First-principles data

- Ga$_{6}$CoBa (P4/mmm, tetragonal): HSE06 stiffness matrix element C33 123.0 GPa, stiffness matrix element C44 38.20 GPa, Poisson's ratio (Voigt–Reuss–Hill average) 0.260
- NiIr$_{8}$ (I4/mmm, tetragonal), (100)-oriented surface, film 8.1 angstroms in thickness: r2SCAN surface energy γ 3.06 J m⁻²